[PBEsol] NiPt2Cu3 [Pmmm] (remark: without LO-TO splitting): highest phonon wavenumber at q = 0 (without LO–TO splitting) = 247 cm⁻¹
[PET-OMat-S (machine-learned potential)] SrRu₂SiP [I4mm, #107] (remark: without LO-TO splitting): highest phonon wavenumber at q = 0 (without LO–TO splitting) = 378 cm⁻¹
[SevenNet-0 (machine-learned potential)] Zr5Ni3 [P4/mmm] (remark: without LO-TO splitting): highest phonon wavenumber at q = 0 (without LO–TO splitting) = 175 cm⁻¹
[PBEsol] Sr₂WTiO₆ [C2/m, #12] (remark: without LO-TO splitting): highest phonon wavenumber at q = 0 (without LO–TO splitting) = 790 cm⁻¹
[PBEsol] SrCdYTaO₆ [F4̄3m, #216] (remark: without LO-TO splitting): highest phonon wavenumber at q = 0 (without LO–TO splitting) = 886 cm⁻¹
[PBEsol] ordered Hf₀.₈Zr₀.₂Fe [P4/mmm, #123] (remark: without LO-TO splitting): highest phonon wavenumber at q = 0 (without LO–TO splitting) = 258 cm⁻¹
[PBEsol] RhCo₆Pt [P6̄m2, #187] (remark: without LO-TO splitting): highest phonon wavenumber at q = 0 (without LO–TO splitting) = 276 cm⁻¹
[PET-MAD-S 1.6 (machine-learned potential)] SrMg₂Au₂Al₂ [R3̄m, #166] (remark: without LO-TO splitting): highest phonon wavenumber at q = 0 (without LO–TO splitting) = 307 cm⁻¹
[MACE-MPA-0 (machine-learned potential)] InB₄P₄Sb [Imm2, #44] (remark: without LO-TO splitting): highest phonon wavenumber at q = 0 (without LO–TO splitting) = 523 cm⁻¹
[SevenNet-l3i5 (machine-learned potential)] Ba5Pt2Sn [I4/mcm] (remark: without LO-TO splitting): highest phonon wavenumber at q = 0 (without LO–TO splitting) = 99 cm⁻¹
[r2SCAN+D4] C6H6N2O4Se [Cc] (remark: without LO-TO splitting): highest phonon wavenumber at q = 0 (without LO–TO splitting) = 3391 cm⁻¹
[PET-OMat-S+D3(BJ) (machine-learned potential)] alpha-arsenic, -2.4% biaxial strain in the (0001) plane (remark: doubtful: it relaxed to a cell whose proportions differ from the given one's by over 8%; without LO-TO splitting): highest phonon wavenumber at q = 0 (without LO–TO splitting) = 258 cm⁻¹; vs measured: unstrained As (R-3m): highest zone-centre phonon = 257 cm⁻¹ (A1g mode, crystalline As, Raman spectroscopy)
[rVV10] C₁₂H₄I₄Se₂S₄ [P1̄, #2] (remark: without LO-TO splitting): highest phonon wavenumber at q = 0 (without LO–TO splitting) = 3133 cm⁻¹
[SevenNet-l3i5+D3(BJ) (machine-learned potential)] C₂₀H₁₄N₂O₈ [P1̄, #2], at 4 GPa (remark: without LO-TO splitting): highest phonon wavenumber at q = 0 (without LO–TO splitting) = 3253 cm⁻¹
[SevenNet-l3i5+D3(BJ) (machine-learned potential)] LaSrO₂Br [I4mm, #107] (remark: without LO-TO splitting): highest phonon wavenumber at q = 0 (without LO–TO splitting) = 424 cm⁻¹
[PBEsol+D3(BJ)] Ba2AsBr [R-3m] (remark: without LO-TO splitting): highest phonon wavenumber at q = 0 (without LO–TO splitting) = 149 cm⁻¹